Computed values

A two-dimensional structure of MoV<sub>2</sub>S<sub>6</sub> (C2/m) (number of layers: 1) was studied in HSE12s, where its density of states N(E) averaged over approximately E<sub>F</sub> ± 0.2 eV equals 0.209 states/eV per atom.
Within PBEsol, the (100) surface plane of Sb<sub>5</sub>Se<sub>5</sub>S<sub>2</sub> (C2/m) (19.7-Å-thick slab) is found to have a density of states N(E) averaged over approximately E<sub>F</sub> ± 0.2 eV of 0.316 states/eV per atom.
The (100) surface plane of FeScC<sub>2</sub> (P4/nmm) (8.3-Å-thick slab) was studied in r2SCAN+rVV10, where its density of states N(E) averaged over approximately E<sub>F</sub> ± 0.2 eV equals 0.281 states/eV per atom, its electron spin polarization in an energy window around E<sub>F</sub> equals 24.88 % and its maximum spin magnetic moment on a single atom equals 2.849 Bohr magnetons.
The (010) surface plane of Co<sub>2</sub>RhSc<sub>3</sub>Ge<sub>3</sub> (Amm2) (16.6-Å-thick slab) was studied in HSE06, where its density of states N(E) averaged over approximately E<sub>F</sub> ± 0.2 eV equals 0.359 states/eV per atom.